Computed values

N12 gives Mg5SrN2Sb2 in I4/mmm a bulk modulus B0 of 73 GPa. DFT-PBEsol gives Mg2SrBa3S6 in Cm a bulk modulus B0 of 41 GPa. PET-OMAD-S (machine-learned potential) gives NiPdIn2 in P4/mmm a bulk modulus B0 of 129 GPa. DFT-HSE06 gives NbNi2Al in P4/mmm a bulk modulus B0 of 192 GPa.